Simulation summary

Compound  Space group  Functional  Calculated energy band gap [eV]
N2OZr2  I4/mmm, #139  optB86b-vdW  1.63